{"formula": "beta-Si3N4", "case": "Fe replacing Si, charge -2, spin 2, about Cs symmetry, nucleus: Si with 4 N at 1.65 to 1.75 Å, 3.08 Å from the atom with the most spin", "xc": "PBEsol on HSE06 geometries", "remark": "the isotropic part lacks core polarization", "A_iso(²⁹Si) [MHz]": -1.97, "silicon-29 dipolar hyperfine coupling constant (A∥ − A_iso)/2 [MHz]": -0.35}
{"formula": "MoO(OH)Br2 on Si-terminated tetragonal MoSi2(112)", "xc": "rev-vdW-DF2", "remark": "the surface itself rearranges", "shortest Mo-Si distance (adsorbate Mo, surface Si) [Å]": 2.53, "shortest Mo(adsorbate)–Mo(surface) bond length [Å]": 3.10, "shortest Br-Si distance (adsorbate Br, surface Si) [Å]": 2.36, "shortest O-Si distance (adsorbate O, surface Si) [Å]": 1.71, "shortest O-Mo distance (adsorbate O, surface Mo) [Å]": 2.13, "r_max(Mo–Br), adsorbate-internal bonds [Å]": 2.81}
{"formula": "reaction CuHCl⁺(g, rearranged) → CuCl⁺(g) + H(g)", "xc": "ωB97M-V//ωB97X-D3(BJ)", "remark": "not checked against measurements", "dissociation energy (T = 0 K) [eV]": 4.23}
{"formula": "Al", "sg": "Fm-3m", "case": "Al vacancy at the intrinsic stacking fault on (111)", "xc": "r²SCAN (VASP)", "remark": "not checked against measurements", "E_seg at the site nearest the fault plane, negative for binding [eV]": -0.053}
{"formula": "Ge(100)-(2×1), with one OH and one H on each dimer, and every OH on the same side of the row", "case": "band of the bend of OH bonded to Ge (the lower in wavenumber of 2 such; one mode per cell) at the reacting site after the step O-H* + SiMe3(NMe2) → O-SiMe3* + HNMe2, 1.3 nm² cell", "xc": "PBEsol", "remark": "not checked against measurements; the product may have lower forms; rough, from few k-points", "infrared band strength per cell, summed over the two in-plane axes [km/mol]": 170}
{"formula": "CH2CH2OH* → CH2CHOH* + H* on W(110)", "xc": "harmonic transition-state theory on r²SCAN+rVV10//rev-vdW-DF2", "remark": "the same calculation in rev-vdW-DF2 missed its lab check on barriers", "log10 of the forward rate coefficient in s⁻¹ at 200 °C": 11.4, "log10 of the forward rate coefficient in s⁻¹ at 300 °C": 11.6, "log10 of the forward rate coefficient in s⁻¹ at 400 °C": 11.7, "common logarithm of the rate constant of the back reaction in s⁻¹ per site, at 300 °C and unit coverages": 3.9}
{"formula": "AlH(N(CH3)2)2 adsorbed on Al-terminated γ-TiAl(110)", "xc": "detailed balance with unit sticking on RPBE//rev-vdW-DF2", "remark": "the same calculation in rev-vdW-DF2 missed its lab check on binding energies", "log10 k_des(200 °C) in s⁻¹": 3.2, "log10 k_des(300 °C) in s⁻¹": 6.1, "log10 k_des(400 °C) in s⁻¹": 8.1}
{"formula": "surface obtained by adding 1.5 F atoms per nm² to bare Cu(111)", "case": "recoil ejection of Cu from the surface, kick along the outward normal to the Cu atom, which has 9 Cu-Cu and 1 Cu-F bonds to the surface and lies 1.40 Å below the highest atom, 0.66 nm² cell at 0 K, one trajectory after a recoil of 5.706 eV", "xc": "r²SCAN molecular dynamics", "remark": "may be off, as the trajectory didn't conserve energy well", "peak pull-back force F_max(Cu) [eV/Å]": 1.92, "upward displacement of the Cu atom at maximum force [Å]": 0.75, "θ_exit (from the surface normal, as the Cu comes clear) [degrees]": 29, "kinetic energy of Cu parallel to the surface at the moment of escape [eV]": 0.19, "slab kinetic energy at the moment of Cu escape [eV]": 0.64, "largest substrate-atom displacement u_max at the instant the emitted Cu gets clear [Å]": 0.54}
{"formula": "the gas-phase oxidative addition Co(CO)2(NO) + CH3CH2I → Co(C2H5)I(CO)2(NO)", "xc": "ωB97X-D3(BJ)", "remark": "spin-contaminated; the path may end in a higher isomer of the product", "q_Hirshfeld(Co) in the product [e]": 0.03}
{"formula": "ferroelectric orthorhombic HfO2", "case": "vanadium replacing Hf", "xc": "r²SCAN with HSE06 band edges", "remark": "less sure for a partly filled d or f shell; the host's gap may be too narrow; this method missed its lab check", "E(+1/0) - E_VBM [eV]": 2.10, "donor ionization energy (+1/0) [eV]": 3.98, "acceptor ionization energy (0/−1) [eV]": 2.66, "E_CBM - E(0/−1) [eV]": 3.42, "E(−1/−2) - E_VBM [eV]": 4.46, "E_CBM - E(−1/−2) [eV]": 1.62}
{"formula": "gaseous Nb(SH)5", "case": "name: pentakis(sulfanyl)niobium", "xc": "binary-encounter-Bethe (BEB) theory on Hartree-Fock orbitals with an ωB97M-V threshold", "remark": "not checked against measurements; Hartree-Fock's electronic state may differ from DFT's", "Maxwellian-averaged ionization rate coefficient at an electron temperature of 2 eV [m³/s]": 7.8e-16, "Maxwellian-averaged ionization rate coefficient at an electron temperature of 3 eV [m³/s]": 6.2e-15, "Maxwellian-averaged ionization rate coefficient at an electron temperature of 5 eV [m³/s]": 3.8e-14, "Maxwellian-averaged ionization rate coefficient at an electron temperature of 10 eV [m³/s]": 1.8e-13}
{"formula": "the reaction SiHI* → SiH* + I* on Si-terminated TiSi(210) (axes b < c < a)", "xc": "rev-vdW-DF2", "remark": "the saddle has no imaginary mode on a rigid slab", "TS Si···I distance (bond cleavage) [Å]": 3.14, "q_ads(TS), net Bader charge [e]": -0.61, "zero-point energy contribution to the forward activation barrier [eV]": -0.01}
{"formula": "hydroxylated wurtzite ZnO(10-10), with 3.0 terminal OH, 3.0 bridging OH and 3.0 H2O per nm²", "case": "surface Zn atom (bonded to 4 O; 1.6 Å below the surface's top heavy atom; one of 8 alike)", "xc": "r²SCAN+rVV10", "minimum bond distance r_min(Zn–O) [Å]": 1.91, "largest bond length d(Zn–O) [Å]": 2.02}
{"formula": "one calcium atom on an unsupported 1H-MoS2 monolayer with two neighbouring sulfur vacancies on the upper side", "case": "at the transition state for passing through", "xc": "r²SCAN+rVV10", "deformation energy of the sheet [eV]": 5.95}
{"formula": "SiO2 on the polar faces of GaN", "case": "interstitial H (charge -1; 4.0 Å into the amorphous SiO2 from the interface at the N face (000-1) of GaN; nearest its centre are H at 0.0 Å, Ga at 1.5 Å and O at 2.6 Å) in a stack", "xc": "PBEsol on HSE06 geometries", "remark": "atoms' shifts narrowly missed their lab check; one small model of the interface; atoms move off their sites", "initial-state Si 2p core-level shift (CLS) in binding energy due to the defect for a single atom at 3.5 Å from its centre (higher in value of 2 inequivalent sites there) [eV]": -0.17, "initial-state O 1s BE shift due to the defect for the atom with the lower of 2 distinct values 3.6 Å from its center [eV]": -0.28, "initial-state O 1s core-level shift (CLS) in binding energy due to the defect for a single atom at 3.6 Å from its centre (higher in value of 2 inequivalent sites there) [eV]": -0.13, "defect-induced initial-state Si 2p CLS of a single atom at 3.6 Å from the centre of the defect [eV]": -0.19}
{"formula": "the gas-phase reaction SnCl(OiPr)3 → Sn(OiPr)3 + Cl", "xc": "PBE0-D3(BJ)", "bond strength as the dissociation enthalpy at T = 298 K [kJ/mol]": 364.3, "ΔS_rxn at 298 K and 1 bar [J/(mol K)]": 129}
{"formula": "D019 MoIr3", "xc": "r²SCAN + Boltzmann transport with electron-phonon scattering", "remark": "this method missed its lab check", "phonon-limited electrical resistivity along a at 295 K [micro-ohm cm]": 14.9, "ρph along the c axis at 295 K [micro-ohm cm]": 14.3, "phonon-limited resistivity 3/Tr(σ) at 295 K [micro-ohm cm]": 14.7, "EMFP at 295 K (ρλ product / phonon-limited resistivity) [nm]": 6.27}
{"formula": "Ni3Si", "sg": "Pm-3m", "xc": "RPBE + defect scattering theory", "remark": "not checked against measurements; may not be converged with the cell's size", "off-stoichiometry residual resistivity coefficient per at.% Si excess, for Si atoms occupying Ni sites at low defect concentration [micro-ohm cm]": 53.7}
{"formula": "CH2N adsorbate on the N/Ti-terminated TiN(100) facet", "xc": "r²SCAN+rVV10//rev-vdW-DF2", "remark": "the same calculation in rev-vdW-DF2 missed its lab check", "formation energy referenced to gas-phase CH4, NH3 and H2 [eV]": 1.96}
{"formula": "polar orthorhombic (Pca21) HfO2 with Sc on 12.5% of the cation sites and F on 6.25% of the anion sites", "case": "stress-free, one quasi-random Hf28Sc4O60F4 cell, uniform polarization reversal with oxygen crossing the cation planes, through Pbcm", "xc": "r²SCAN+rVV10", "mean anion travel with respect to the cation sublattice [Å]": 0.699, "average dynamical charge per anion along the switching path [e]": -1.90}
{"formula": "amorphous HfO2 on amorphous SiO2 (model 2)", "case": "mean line of the regular O atoms inside the amorphous HfO2 in a stack", "xc": "r²SCAN ΔSCF on HSE06 geometries", "remark": "one small model of the interface", "O 1s BE vs. amorphous HfO2 VBM (calibrated to one measured line) [eV]": 528.26}
{"formula": "non-crystalline In–Ga–Zn oxide with [In]:[Ga]:[Zn] = 1:1:2", "case": "Zn atom (bonded to 4 O; 2.91 Å from the defect) at interstitial H (charge -1; as a hydroxyl; nearest metals Zn at 2.3 Å, Zn at 2.5 Å, Zn at 2.6 Å, In at 2.9 Å and Zn at 2.9 Å)", "xc": "r2SCAN", "remark": "not checked against measurements; a learned potential made the glass; it may ionize in a larger cell; metals trap two of the electrons, and in HSE06 such forms are almost never as stable as charge +1; includes a lasting rearrangement of the glass; without the cell's charged background, about 0.2 eV higher per unit of positive charge; with the core hole its sign may differ", "initial-state Zn 1s binding energy relative to the average for zinc in the defect-free film [eV]": -0.07, "initial-state Zn 1s core-level binding energy shift relative to the same atom in the defect-free structure [eV]": -0.01}
{"formula": "wurtzite AlN with Gd on 8.33% of the cation sites", "case": "(0001) film at +2% biaxial strain, one quasi-random Al44Gd4N48 cell, single domain", "xc": "PBEsol", "remark": "not checked against measurements", "elastic tensor component C11 [GPa]": 304, "elastic tensor component C12 [GPa]": 113, "elastic tensor component C13 [GPa]": 109, "elastic tensor component C33 [GPa]": 261, "elastic tensor component C44 [GPa]": 106}
{"formula": "amorphous Al2O3 with 7.2×10¹⁴ OH/cm²", "case": "isopropanol adsorbed, 1.11 nm² cell", "xc": "HSE06-D3(BJ)//r²SCAN+rVV10", "remark": "not checked against measurements; one patch of a glass that a learned potential made; the slab has a lower form", "molecular adsorption energy (negative if bound) [eV]": -1.19}